DFT results

Task: estimate the harmonic transition-state theory on rev-vdW-DF2 result for the reaction Ir(MeCp)(chd)* → Ir(chd)* + (MeCp)* on Ir(111) precovered with 5.6 NH per nm² (1.61 nm² cell, chd: 1,3-cyclohexadiene) (remark: this method missed its lab check on clean surfaces' barriers; the layer has a lower arrangement that the search missed; the search may have missed a lower arrangement of the layer; DFT didn't follow the whole path; may be too fast, as any rise to the separated fragments isn't counted).
Answer: lg(k_fwd/s⁻¹) at 200 °C -6.3, lg(k_fwd/s⁻¹) at 300 °C -2.8, lg(k_fwd/s⁻¹) at 400 °C -0.3 and log10 of the reactive sticking coefficient at 300 °C, neglecting site blocking by the layer -12.5

Task: estimate the harmonic transition-state theory on RPBE//rev-vdW-DF2 result for the reaction chd* → cyclo[CH2CHCHCHCHCH]* + H* on Ru(0001) precovered with 1.9 (MeCp) per nm² (1.59 nm² cell, chd: 1,3-cyclohexadiene) (remark: may be too fast, as any rise to the separated fragments isn't counted).
Answer: lg(k_fwd/s⁻¹) at 200 °C 11.2, lg(k_fwd/s⁻¹) at 300 °C 11.5 and lg(k_fwd/s⁻¹) at 400 °C 11.7

Task: estimate the harmonic transition-state theory on rev-vdW-DF2 result for the reaction Rh(CH2CHCHCH2)(Cp)* → Rh(cyclo[CCHCHCHCH])(CH2CHCHCH2)* + H* on Rh(211) precovered with 11.2 H per nm² (in-plane cell area 1.78 nm²) (remark: this method missed its lab check on clean surfaces' barriers; may be too fast, as any rise to the separated fragments isn't counted).
Answer: lg(k_fwd/s⁻¹) at 200 °C 8.2, lg(k_fwd/s⁻¹) at 300 °C 9.0, lg(k_fwd/s⁻¹) at 400 °C 9.6 and log10 of the reactive sticking coefficient at 300 °C, neglecting site blocking by the layer 0.0